Calculated properties

When triclinic (H3O)MgZr2(HSO4)(SO4)5·3H2O (P1, no. 1) is calculated with r2SCAN+rVV10, the net magnetization is 0.0 Bohr magnetons per atom. We ran r2SCAN+U on triclinic Cu1 Ni7 O48 Ta16 (P-1, no. 2) (remark: the magnetic order is undecided) and found that its net magnetization is 0.0 Bohr magnetons per atom.